Simulation summary

Task: estimate the hybrid DFT (HSE06) result for a Co substitutional on In in bixbyite In2O3 (charge -1, spin 3/2, on the In site with 6 O at a mean 2.19 Å, about C2 symmetry, nucleus: In with 6 O at 2.11 to 2.25 Å, 3.83 Å from the atom with the most spin, mean of 2 alike).
Answer: ¹¹⁵In nuclear quadrupole coupling constant 132 MHz, ηQ 0.73, ∫(ρ↑ − ρ↓) dV over the atom's Voronoi cell 0.002 electrons, l = 0 projected spin population in the atom's PAW sphere 0.001 electrons and p-projected spin magnetization within the atom's PAW sphere 0.001 electrons